According to PBEsol+D3, ordered ZnTe<sub>0.25</sub>Se<sub>0.75</sub> [P-43m, No. 215] (at 8 GPa) has a mean electron mass of 0.11 m_e.

At the revPBE level, TaVO5 [Pm] shows a computed smallest direct gap of 1.462 eV.